PBEsol predicts that CaGe2 (P6/mmm) has a density of 4.505 g/cm³, a mean distance to the nearest neighbour of 2.771 Å, a lattice constant a of 4.376 Å, a lattice constant c of 4.120 Å and a shortest distance from Ca to another atom of 3.260 Å.
LDA gives Ge$_2$VBiS$_5$ (P3m1) a net magnetic moment of 0.22 μB per atom.
TPSS gives B2 nickel monoaluminide (Pm$\bar{3}$m) a density of states within about 0.2 eV of the Fermi level of 0.412 states/eV per atom, a mean Fermi velocity of 7.061 10⁵ m/s, a Drude plasma energy (mean over directions) of 7.242 eV and a resistivity times mean free path, ρλ (mean over directions) of 7.283 10⁻¹⁶ Ω m².
SevenNet-0+D3(BJ) (machine-learned potential) gives hafnium zirconium oxide (Hf$_3$ZrO$_8$) (P$\bar{4}$2m) a volume of 11.1 Å³ per atom.